DFT results

CaAgAsS₄ (I4̄, #82) (I4̄ ordering, 78% unlike pairs) was studied in PET-MAD-S 1.6 (machine-learned potential), where its formation energy per atom equals -0.75 eV atom⁻¹.

Within rev-vdW-DF2, ZrMo₂SnS₈ (P2/m, #10) (at 4 gigapascals) is found to have a volume per atom of 18.5 A^3/atom.

Zr₂FePd (P4/mmm, #123) (spin-parallel state) was studied in WC, where its volume per atom equals 16.9 A^3/atom.

Within DFT-PBEsol, UCo2Ni2Sn (Imm2) (+1.2% biaxial strain in the (100) plane) is found to have a lattice constant a of 4.736 angstrom, a b-axis length of 5.009 angstrom, a lattice parameter c of 6.981 angstrom, a theoretical density of 11.87 g/cm^3, an average nearest-neighbor distance of 2.531 angstrom and a shortest Sn–neighbor distance in the first coordination shell of 2.810 angstrom.

CoPtPdCu (F4̄3m, #216) was studied in RPA@PBEsol (remark: doubtful: it includes the strain energy of another functional's geometry), where its formation energy per atom equals -0.11 eV atom⁻¹.

C15 LaNi₂ was studied in hybrid DFT (HSE06), where its DOS within ~0.2 eV of EF equals 0.426 states/eV per atom.

Within DFT-PBEsol, PbMoO₄ (I4₁/a, #88) (at 16 gigapascals) is found to have a computed Eg^dir of 1.817 eV.

Within SevenNet-0 (machine-learned potential), Zr₆AuBi₂ (P6̄2m, #189) is found to have a stiffness matrix element C44 of 18.46 GPa, a polycrystalline Poisson's ratio ν (Hill average) of 0.434, a vL (polycrystal) of 3.505 km s⁻¹, a transverse wave speed cT in a polycrystalline solid of 1.196 km s⁻¹ and a Debye temperature derived from elastic moduli of 141.5 K.

Ga5AlN2As4 (P3m1) was studied in DFT (r2SCAN), where its formation energy per atom equals -0.25 eV atom⁻¹.

Ag₈Cu (P3̄m1, #164) was studied in vdW-DF-cx, where its computed band-gap energy equals 0.00 eV.

Within DFT (LDA), KNbN₂ (Fd3̄m, #227) is found to have a CBM effective mass of 0.45 m₀.

Within hybrid DFT (HSE06), UCoP2 (P4/nmm) (+2% uniaxial strain along [001]) is found to have a DOS within ~0.2 eV of EF of 0.387 states/eV per atom, an electron spin polarization in an energy window around EF of -5.30 % and a highest spin moment of any atom of 1.826 Bohr magnetons.

Rb4KNaAs2 (P-6m2) (on the lattice of Rb4KNaSb2) was studied in DFT-PBEsol, where its DOS within ~0.2 eV of EF equals 0.585 states/eV per atom.

Within B3PW91, C₈H₆F₃NO (P1̄, #2) (at 3 gigapascals) is found to have a computed band-gap energy of 4.55 eV.

Within OFR2, YCu2GeP (I4mm) is found to have a DOS within ~0.2 eV of EF of 0.465 states/eV per atom.

PuRh3 (Pm-3m) (+1.2% biaxial strain in the (111) plane) was studied in DFT (r2SCAN), where its DOS within ~0.2 eV of EF equals 2.552 states/eV per atom, its Fermi velocity averaged over the Fermi surface equals 1.594 10⁵ m/s, its strain energy per atom equals 4.339 meV atom⁻¹ and its mean in-plane normal stress in the tension-positive convention equals 3.569 GPa.

Within DFT (r2SCAN), Ru3Pd3Al5Sn (Cmm2) (+0.5% biaxial strain in the (001) plane) is found to have a distance from Al to its farthest first-shell neighbor of 3.197 angstrom and a lattice strain Δd/d0 of the (001) planes of -0.418 %.

WSi (P2₁3, #198) was studied in PBEsol+SOC, where its computed band-gap energy equals 0.00 eV.

HfRh₅ (Cmmm, #65) (at 2 gigapascals) was studied in DFT (r2SCAN), where its lattice constant a equals 3.855 angstrom, its b-axis length equals 11.71 angstrom, its lattice parameter c equals 3.859 angstrom, its theoretical density equals 13.21 g/cm^3, its average nearest-neighbor distance equals 2.699 angstrom and its shortest Hf–neighbor distance in the first coordination shell equals 2.728 angstrom.

Within DFT-PBEsol, KRbU₂O₆ (Fm3̄m, #225) (+1% strain applied along the [111] axis) is found to have a magnetic moment per atom of 0.20 μ_B/atom.

Within DFT (r2SCAN), Ba₂GeSe₄ (P2₁/m, #11) is found to have a CBM effective mass of 0.43 m₀.

KAg₂PS₄ (I4̄2m, #121) was studied in DFT-PBEsol (remark: without LO-TO splitting), where its highest Γ-point phonon frequency equals 515 cm⁻¹.

ordered InAs₀.₂₅Sb₀.₇₅ (Amm2, #38) was studied in TM (remark: doubtful: it includes the strain energy of another functional's geometry), where its relative energy E_rel (reference: Pmm2 ordering) equals 6.171 meV atom⁻¹.

Within PET-OMat-S (machine-learned potential), BaSrTi₂O₆ (P4/mmm, #123) (+0.8% (001) biaxial strain) is found to have a strain energy per atom of 1.595 meV atom⁻¹ and a mean in-plane normal stress in the tension-positive convention of 2.478 GPa.